Computed values

compound & space group & method & remark & result \\
\hline
TlCuHfSe3 & Cmcm & HSE06 & - & theoretical smallest valence-to-conduction band separation at the same k-point 1.27 eV \\
FeMnLaBaO6 & #216 & r2SCAN & - & maximum on-site magnetic moment 3.78 Bohr magnetons; μ_0M_s 0.78 T; lowest energy among non-FM spin configurations, referenced to FM 7 meV per magnetic atom \\
AgTmTe2 & #141 & HSE06 & 4f levels left out & theoretical smallest valence-to-conduction band separation at the same k-point 1.91 eV \\
CrSr2O3Br & #129 & PBEsol+DMFT at 600 K, paramagnetic & - & maximum root-mean-square z component of the instantaneous local moment in DMFT 3.04 Bohr magnetons; largest long-time local moment (z component, paramagnetic DMFT) 2.9 Bohr magnetons; paramagnetic DFT+DMFT gap 2.2 eV \\
TaK3Se6 & #111 & r2SCAN & - & ΔHf -1.0 eV per atom \\
Ni2TeO6 & #149 & PBE & - & density ρ 6.00 g/cm^3; formation energy ΔEcp relative to the most competing phases 42 meV per atom; atomization energy per atom 4.16 eV per atom \\
Er2CaO4 & #227 & r2SCAN & 4f moments left out & magnetization M 0.0 Bohr magnetons per atom \\
SiPS2 & P2/m & HSE06 & - & theoretical Eg 2.2 eV \\
IrO2H & #31 & r²SCAN+U & - & volume per atom 8 Å^3/atom \\
MnNiO3 & #11 & r²SCAN+rVV10 & - & volume per atom 10 Å^3/atom \\
AlLuTeO6 & #149 & HSE06 & - & magnetization M 0.0 Bohr magnetons per atom \\
Sn3Pb2NbCs2 & #63 & PBEsol & - & isochoric thermal pressure coefficient γV at room temperature calculated with PBEsol 0.63 MPa/K \\